Compound  Symmetry  Theory  Result
thiospinel CoNi2S4  -  r²SCAN  Ni RMS displacement per axis at 298 K 0.072 Å; Co RMS displacement per axis at 298 K 0.076 Å; S RMS displacement per axis at 298 K 0.078 Å
La2NI3  C2/m  r2SCAN+rVV10  La RMS displacement per axis at 298 K 0.106 Å; N RMS displacement per axis at 298 K 0.115 Å; I RMS displacement per axis at 298 K 0.123 Å
elpasolite F6GaNaRb2  -  r²SCAN  Rb RMS displacement per axis at 298 K 0.113 Å; Na RMS displacement per axis at 298 K 0.104 Å; Ga RMS displacement per axis at 298 K 0.083 Å; F RMS displacement per axis at 298 K 0.118 Å
Cu2Mg7O9  P-1  r²SCAN  Cu RMS displacement per axis at 298 K 0.065 Å; Mg RMS displacement per axis at 298 K 0.066 Å; O RMS displacement per axis at 298 K 0.067 Å
GaIn2O6V  R3  r2SCAN+U  In RMS displacement per axis at 298 K 0.065 Å; Ga RMS displacement per axis at 298 K 0.064 Å; V RMS displacement per axis at 298 K 0.060 Å; O RMS displacement per axis at 298 K 0.074 Å
BiCuS3Sr  P2_1/m  r²SCAN  Sr RMS displacement per axis at 298 K 0.106 Å; Bi RMS displacement per axis at 298 K 0.106 Å; Cu RMS displacement per axis at 298 K 0.141 Å; S RMS displacement per axis at 298 K 0.103 Å
BiCrGeO6  P42nm  r2SCAN+U  Bi RMS displacement per axis at 298 K 0.053 Å; Cr RMS displacement per axis at 298 K 0.054 Å; Ge RMS displacement per axis at 298 K 0.055 Å; O RMS displacement per axis at 298 K 0.073 Å
HfTiO4  P1  r²SCAN  Hf RMS displacement per axis at 298 K 0.066 Å; Ti RMS displacement per axis at 298 K 0.067 Å; O RMS displacement per axis at 298 K 0.077 Å
D8m pentavanadium trisilicide  -  r²SCAN  V RMS displacement per axis at 298 K 0.060 Å; Si RMS displacement per axis at 298 K 0.064 Å
K3SbO3  P213  r²SCAN  K RMS displacement per axis at 298 K 0.145 Å; Sb RMS displacement per axis at 298 K 0.122 Å; O RMS displacement per axis at 298 K 0.149 Å
CdHgS2  P-4m2  r2SCAN+rVV10  Hg RMS displacement per axis at 298 K 0.187 Å; Cd RMS displacement per axis at 298 K 0.146 Å; S RMS displacement per axis at 298 K 0.134 Å
Cs2Pd3S4  Fmmm  r2SCAN+rVV10  Cs RMS displacement per axis at 298 K 0.145 Å; Pd RMS displacement per axis at 298 K 0.113 Å; S RMS displacement per axis at 298 K 0.122 Å